Simulation summary

AsP in R-3m, Te substituting for P, 1 in 26 by r2SCAN+D3(BJ) → N(E) within ~0.4 eV of E_F 0.213 states/eV per atom
Ag3In7Sn2 in P3m1 by DFT (PBEsol) → N(E) within ~0.4 eV of E_F 0.392 states/eV per atom
C11b Cr2Al, rhenium-for-chromium substitution, substituted fraction x = 1/18 by vdW-DF-cx → N(E) within ~0.4 eV of E_F 0.754 states/eV per atom
tetragonal Sr2CoAuN in P4/mmm, #123 by r2SCAN+rVV10 → N(E) within ~0.4 eV of E_F 0.424 states/eV per atom
orthorhombic PdAu2Ag5 in Pbam, #55, neutral palladium antisite on the gold site, 32 atoms per supercell by DFT (PBEsol) → N(E) within ~0.4 eV of E_F 0.287 states/eV per atom
tetragonal RuNi4Al5 in P4/m, #83, neutral aluminum-site vacancy (8-fold site), 30 atoms per supercell by HSEsol → N(E) within ~0.4 eV of E_F 0.338 states/eV per atom
trigonal LuPtSn in P31m, #157, neutral platinum antisite on the tin site, 27 atoms per supercell by r2SCAN+D3(BJ)-ATM+SOC → N(E) within ~0.4 eV of E_F 0.434 states/eV per atom
cubic MgYPt2 in Fm-3m, #225, neutral yttrium-site vacancy, 32 atoms per supercell by BEEF-vdW → N(E) within ~0.4 eV of E_F 0.404 states/eV per atom
tetragonal Nb3Au in P4/mmm, #123, silver-for-gold substitution, substituted fraction x = 1/8 by HSE06 hybrid DFT → N(E) within ~0.4 eV of E_F 0.738 states/eV per atom
hexagonal CaRh3Ga2 in P6/mmm, #191 by HSE06 hybrid DFT → N(E) within ~0.4 eV of E_F 0.382 states/eV per atom
tetragonal Hf2ZrPd9 in P4/mmm, #123, neutral zirconium antisite on the hafnium site, 24 atoms per supercell by DFT (PBEsol) (remark: doubtful: the average over energy may be far from the value at the Fermi level itself, and can even change the other way) → N(E) within ~0.4 eV of E_F 0.613 states/eV per atom
orthorhombic Y3Zn in Cmmm, #65 by SG4 → N(E) within ~0.4 eV of E_F 1.244 states/eV per atom
monoclinic HfZr2NbZn8 in Cm, #8, neutral zinc-site vacancy (site 3 of 4), 36 atoms per supercell by HSE06 hybrid DFT → N(E) within ~0.4 eV of E_F 0.723 states/eV per atom
Pt4SSe4Te3 in P1 by rev-vdW-DF2 → N(E) within ~0.4 eV of E_F 0.336 states/eV per atom
monoclinic Na2MgIrO4 in P2/m, #10 by LAK → N(E) within ~0.4 eV of E_F 0.200 states/eV per atom, spin polarization around the Fermi energy -85.19 %, max. atomic spin moment m_s 0.695 μB
tetragonal La2RuZn4 in P4/nmm, #129 by optPBE-vdW → N(E) within ~0.4 eV of E_F 0.442 states/eV per atom
ZrTi2PdO in I4/mcm, Cl substituting for O, 1 in 6 by HISS → N(E) within ~0.4 eV of E_F 0.576 states/eV per atom
orthorhombic CaCu2O3 in Pmmn, #59 by LAK → N(E) within ~0.4 eV of E_F 0.279 states/eV per atom
Hf2PtAl2 in P4/mbm by optB86b-vdW → N(E) within ~0.4 eV of E_F 0.418 states/eV per atom
DyNiSb2 in P4/nmm by DFT (PBEsol) → N(E) within ~0.4 eV of E_F 1.567 states/eV per atom, spin polarization around the Fermi energy -64.50 %, max. atomic spin moment m_s 4.682 μB
A15 Mo3Si in Pm-3n by OFR2 → N(E) within ~0.4 eV of E_F 0.488 states/eV per atom
trigonal Ta3W2Mo4 in P-3m1, #164 by r2SCAN meta-GGA → N(E) within ~0.4 eV of E_F 0.472 states/eV per atom
tetragonal La2Pd2Pb in P4/mbm, #127, tin-for-lead substitution, substituted fraction x = 1/6 by DFT (PBEsol) → N(E) within ~0.4 eV of E_F 0.605 states/eV per atom
trigonal Ga2AlN2P in P3m1, #156, iron-for-gallium substitution (next to 4 N), substituted fraction x = 1/8 by r2SCAN meta-GGA (remark: doubtful: the run may have ended in a false, metastable or unconverged electronic or spin state) → N(E) within ~0.4 eV of E_F 0.168 states/eV per atom, spin polarization around the Fermi energy -66.93 %, total spin moment per cell 4.379 μB, max. atomic spin moment m_s 3.527 μB